First-principles data

* amorphous ternary oxide containing gallium and zinc in a mole ratio of 1 to 5, Zn atom (bonded to 4 O; 3.06 Å from the defect) at interstitial H (charge +1; as a hydroxyl; nearest metals Zn at 2.6 Å, Zn at 2.6 Å, Zn at 2.7 Å, Zn at 3.1 Å and Ga at 3.4 Å): r2SCAN (remark: such values missed their lab check; a learned potential made the glass; includes a lasting rearrangement of the glass) quadrupole coupling C_Q of ⁶⁷Zn 23.6 MHz, field-gradient asymmetry η 0.46
* amorphous Ga-Zn oxide (Ga:Zn = 1:2), Zn atom (bonded to 4 O; 3.32 Å from the defect) at an O vacancy holding one H (charge -1; as H on metal; the missing O was bonded to 1 Ga and 3 Zn; nearest metals Zn at 1.3 Å, Ga at 1.7 Å, Zn at 2.0 Å, Zn at 2.1 Å and Zn at 3.2 Å): HSE06 on r2SCAN geometries (remark: such values missed their lab check; a learned potential made the glass; it may ionize in a larger cell; metals trap two of the electrons, and in HSE06 such forms are almost never as stable as charge +1) quadrupole coupling C_Q of ⁶⁷Zn 32.0 MHz
* amorphous In-Zn oxide (In:Zn = 1:5), Zn atom (bonded to 4 O at 2.00 to 2.15 Å), defect-free, quenched sample 6: r2SCAN with semicore states (remark: such values missed their lab check; a learned potential made the glass) quadrupole coupling C_Q of ⁶⁷Zn 16.1 MHz
* amorphous ternary oxide containing indium and zinc in a mole ratio of 1 to 2, Zn atom (bonded to 4 O; 3.22 Å from the defect) at an O vacancy (charge +2; the missing O was bonded to 3 In and 1 Zn; nearest metals In at 2.2 Å, Zn at 2.2 Å, In at 2.5 Å, In at 2.5 Å and Zn at 3.2 Å): r2SCAN (remark: such values missed their lab check; a learned potential made the glass; includes a lasting rearrangement of the glass) quadrupole coupling C_Q of ⁶⁷Zn 24.6 MHz, field-gradient asymmetry η 0.49